Calculated properties

compound & space group & experimental value & theory & E_form [eV atom⁻¹] \\
\hline
cubic BaNaAs & F-43m, no. 216 & - & vdW-DF-C09 & -0.9 \\
cubic Sn8PtIn3 & Pm-3m, no. 221 & - & MS1 & -0.1 \\
orthorhombic ZnHgCd2Te4 & Amm2, no. 38 & - & LDA & -0.3 \\
orthorhombic Hg2GeO4 & Fddd, no. 70 & - & r2SCAN & -1.0 \\
tetragonal AsGaO2S & P4mm, no. 99 & - & r2SCAN & -1.1 \\
monoclinic Be2MgSe3 & Cc, no. 9 & - & PBEsol & -0.9 \\
In2Ga2STeSe2 & Pm & - & r2SCAN+D3(BJ) & -0.6 \\
monoclinic Zn2Be2STe3 & Pm, no. 6 & - & PET-OMat-S (machine-learned potential) & -0.5 \\
rock-salt AlN & - & AlN (hexagonal, P63mc): formation enthalpy = -318 kJ/mol (298 K) & LDA & -1.8 \\
tetragonal Cu2PtMg & P4/mmm, no. 123 & - & PBEsol & -0.4 \\
tetragonal IrV8 & I4/mmm, no. 139 & - & MACE-MPA-0 (machine-learned potential) & -0.2 \\
tetragonal YSbO2F2 & P-4m2, no. 115 & - & TM & -2.8 \\